## CrNb2CN2 (010) surface (Imm2, no. 44), thickness t = 8.6 Å
r2SCAN results
E_surf: 1.34 J/m²

## zirconium(III) nitride (10-10) surface (P6_3/mmc, no. 194), thickness t = 5.5 Å
PET-MAD-S 1.6 (machine-learned potential) results
E_surf: 1.73 J/m²

## PtPdGe2 (Pmn21), (010) surface, 5.7 Å film
PBE results
remark: doubtful: it includes the strain energy of another functional's geometry
E_surf: 1.22 J/m²

## TaNb2N3 (Amm2), (010) surface, 8.8 Å film
MACE-MPA-0 (machine-learned potential) results
E_surf: 2.48 J/m²

## BeGeAs2 (11-20) surface (R3m, no. 160), thickness t = 5.8 Å
PBEsol results
remark: doubtful: it includes the strain energy of another functional's geometry
E_surf: 0.93 J/m²

## gamma-TaNO (001) surface, thickness t = 6.4 Å
PBE results
E_surf: 1.07 J/m²

## PtAu3 (010) surface (C2/m, no. 12), thickness t = 8.5 Å
SevenNet-l3i5 (machine-learned potential) results
E_surf: 1.23 J/m²

## Li2AgGe (110) surface (Fm-3m, no. 225), thickness t = 8.7 Å
PBEsol results
E_surf: 0.61 J/m²

## magnesium monoxide (001) surface, thickness t = 8.4 Å
PBEsol results
E_surf: 1.02 J/m²
lab value: surface energy = 1.2 J/m² ((001) face, extrapolated to 0 K)

## CsCl-type RuTi (110) surface, thickness t = 6.5 Å
PET-OMat-S (machine-learned potential) results
E_surf: 2.54 J/m²

## AuAlSn2 (P-3m1), (11-20) surface, 6.8 Å film
PBE results
remark: doubtful: it includes the strain energy of another functional's geometry
E_surf: 0.56 J/m²

## LaSbTe (100) surface (P4/nmm, no. 129), thickness t = 4.4 Å
PET-OMAD-S (machine-learned potential) results
E_surf: 0.51 J/m²

## rock-salt indium mononitride (001) surface (Fm-3m, no. 225), thickness t = 14.1 Å
MACE-MPA-0 (machine-learned potential) results
E_surf: 0.72 J/m²

## VWSi4 (010) surface (Cmmm, no. 65), thickness t = 11.7 Å
r2SCAN results
remark: doubtful: it includes the strain energy of another functional's geometry
E_surf: 2.45 J/m²

## cuprostibite (dicopper antimonide), (001) surface plane, thickness t = 18.5 Å
PET-OMat-S (machine-learned potential) results
E_surf: 0.56 J/m²

## ZrTiGe2Si2 (100) surface (C2, no. 5), thickness t = 6.6 Å
PBE results
E_surf: 1.50 J/m²

## Pb3Sn (0001) surface (P6_3/mmc, no. 194), thickness t = 14.1 Å
PW91 results
remark: doubtful: it includes the strain energy of another functional's geometry
E_surf: 0.30 J/m²

## SrLaGe4 (P6/mmm), (11-20) surface, 6.6 Å film
LDA results
E_surf: 0.71 J/m²

## RbK5Cl6 (010) surface (C2/m, no. 12), thickness t = 6.7 Å
PBEsol results
E_surf: 0.29 J/m²

## CdMnTe2 (11-20) surface (R3m, no. 160), thickness t = 6.9 Å
SevenNet-l3i5 (machine-learned potential) results
remark: not the ground state
E_surf: 0.24 J/m²

## NiCuO4 (110) surface (Imma, no. 74), thickness t = 4.0 Å
r2SCAN results
remark: doubtful: it includes the strain energy of another functional's geometry
E_surf: 0.92 J/m²

## wurtzite CdS (P63mc), (10-10) surface, 7.1 Å film
LDA results
remark: doubtful: it includes the strain energy of another functional's geometry
E_surf: 0.45 J/m²

## Pt2Mo-type VNi2 (Immm), (010) surface, 7.0 Å film
LDA results
E_surf: 3.69 J/m²

## GdPd2P2 (100) surface (I4/mmm, no. 139), thickness t = 4.1 Å
SevenNet-0 (machine-learned potential) results
E_surf: 0.88 J/m²